Within DD-PBE0 on HSE06 geometries, Al on Zn's site next to a vacancy of Zn in wurtzite ZnO (space group P63mc) (charge 0, spin 1/2, about C1 symmetry, nucleus: Zn with 4 O at 1.94 to 2.00 Å, 2.0 Å from the atom with the most spin) is found to have a quadrupole coupling constant of ⁶⁷Zn of 17.7 MHz and a net unpaired spin inside the atomic Voronoi polyhedron of 0.006 electrons.